Calculated properties

* InGa₃As₃Sb (space group Pm, No. 6): r2SCAN length of lattice vector a 6.860 Å, cell parameter along the b axis 4.158 Å, c-axis lattice parameter 7.206 Å
* NbMo2SSe5, neutral Nb-on-Mo antisite (next to 6 Se) in a sheet, 27-atom cell: rev-vdW-DF2 (remark: doubtful) E_vac − E_F 5.61 eV
* Heusler ScNi₂Al, cobalt-on-nickel substitution, substitution level 1/16: PBEsol substitution energy E_sub 0.31 eV
* copper aluminum sulfide Cu₃AlS₄ (space group I4̄2m, No. 121): optB88-vdW electronic DOS in a window of about ±0.4 eV centered on the Fermi energy 0.598 states/eV per atom